Computed values

Q: What does vdW-DF3-opt2 give for Rb₂CaMgSb₂ (space group P4̄m2, tetragonal) (remark: doubtful: it includes the strain energy of another functional's geometry)?
A: The formation energy per atom is -0.7 eV/atom.

Task: estimate the DFT (LDA) result for Pd₃Te₈ (space group R3̄, rhombohedral) (remark: doubtful: it includes the strain energy of another functional's geometry).
Answer: formation energy per atom -0.3 eV/atom

Task: estimate the DFT-PBEsol result for Co4CuIn (space group F-43m).
Answer: formation energy per atom 0.2 eV/atom

Q: What does DFT-r2SCAN give for Ti₂VAu (space group P4₂/mmc, tetragonal)?
A: The formation energy per atom is -0.3 eV/atom.

Q: What does OFR2 give for VSnSe₃Te (space group Cm, monoclinic) (remark: doubtful: it includes the strain energy of another functional's geometry)?
A: The formation energy per atom is -0.4 eV/atom.

Q: What does DFT-r2SCAN give for CrAlF₆ (space group Fm3̄m, cubic)?
A: The formation energy per atom is -3.5 eV/atom.

Task: estimate the DFT-PBEsol result for MoIr5 (space group Cmmm).
Answer: formation energy per atom -0.2 eV/atom

Task: estimate the PET-OMat-S (machine-learned potential) result for Lu₆P₃As₂Bi (space group C2/m, monoclinic).
Answer: formation energy per atom -1.4 eV/atom

Task: estimate the DFT-HSE06 result for HfZn (space group P4/nmm) (remark: doubtful: it includes the strain energy of another functional's geometry).
Answer: formation energy per atom -0.1 eV/atom

Q: What does BLYP give for K₂In₂IBr₅ (space group P1, triclinic) (remark: doubtful: it includes the strain energy of another functional's geometry)?
A: The formation energy per atom is -1.2 eV/atom.

Task: estimate the AM05 result for Cd₆Ag₂Ga (space group P3̄m1, trigonal) (remark: doubtful: it includes the strain energy of another functional's geometry).
Answer: formation energy per atom 0.0 eV/atom

Q: What does r2SCAN+rVV10 give for W₂RuCo₅ (space group Amm2, orthorhombic) (remark: doubtful: it includes the strain energy of another functional's geometry)?
A: The formation energy per atom is 0.1 eV/atom.

Q: What does DFT (LDA) give for Mg2ZnAl (space group P4mm)?
A: The formation energy per atom is 0.0 eV/atom.

Q: What does r2SCAN+SOC give for Hf₂AlC MAX phase?
A: The formation energy per atom is -0.8 eV/atom.

Task: estimate the DFT-r2SCAN result for Pd₈Zn₂Sb (space group C2/m, monoclinic).
Answer: formation energy per atom -0.4 eV/atom

Task: estimate the DFT-r2SCAN result for Ti₅Zn₂ (space group C2/m, monoclinic).
Answer: formation energy per atom -0.1 eV/atom

Task: estimate the r2SCAN+SOC result for Hf₃ZrBi₂P₂ (space group P3m1, trigonal).
Answer: formation energy per atom -1.0 eV/atom

Q: What does DFT-HSE06 give for Ti₂MnPt₂CoAl₂ (space group P4̄m2, tetragonal) (remark: doubtful)?
A: The formation energy per atom is -0.8 eV/atom.

Q: What does DFT-PBEsol give for LiRuS₃ (space group R3̄, rhombohedral)?
A: The formation energy per atom is -0.5 eV/atom.

Q: What does PET-OMat-S (machine-learned potential) give for MgCd₂ZnTe₄ (space group R3m, rhombohedral) (R3m order with 30% unlike pairs)?
A: The formation energy per atom is -0.6 eV/atom.

Task: estimate the DFT-PBEsol result for Y₆IrO₁₂ (space group R3̄, rhombohedral).
Answer: formation energy per atom -3.1 eV/atom

Task: estimate the DFT-PBEsol result for Co₅NiAl₆ (space group Cmmm, orthorhombic).
Answer: formation energy per atom -0.6 eV/atom

Q: What does MACE-MPA-0 (machine-learned potential) give for Pb₄HgS₄Te (space group I4/m, tetragonal)?
A: The formation energy per atom is -0.4 eV/atom.

Task: estimate the DFT-PBEsol result for scandium digermanate (Sc₂Ge₂O₇) (space group C2/c, monoclinic).
Answer: formation energy per atom -2.6 eV/atom

Q: What does DFT-PBEsol give for CdAu₅P (space group P4/mmm, tetragonal)?
A: The formation energy per atom is 0.0 eV/atom.

Q: What does rVV10 give for HgZn3Te4 (space group I-42m) (remark: doubtful: it includes the strain energy of another functional's geometry)?
A: The formation energy per atom is -0.3 eV/atom.

Task: estimate the WC result for Na2Se5 (space group C2/m).
Answer: formation energy per atom -0.5 eV/atom

Q: What does r2SCAN+D3(BJ) give for ZrSnSe₄ (space group P2/m, monoclinic)?
A: The formation energy per atom is -0.9 eV/atom.

Q: What does DFT (LDA) give for Sc₆MoO₁₂ (space group R3̄, rhombohedral) (remark: doubtful: it includes the strain energy of another functional's geometry)?
A: The formation energy per atom is -3.6 eV/atom.

Q: What does mBEEF give for VSiO2 (space group R-3m) (remark: doubtful: it includes the strain energy of another functional's geometry)?
A: The formation energy per atom is -1.8 eV/atom.

Task: estimate the SevenNet-0 (machine-learned potential) result for B₆PBi₃Sb₂ (space group P3m1, trigonal).
Answer: formation energy per atom 0.5 eV/atom

Q: What does DFT-HSE06 give for ordered GaSe₀.₅S₀.₅ (space group P2/m, monoclinic) (remark: doubtful: it includes the strain energy of another functional's geometry)?
A: The formation energy per atom is -0.6 eV/atom.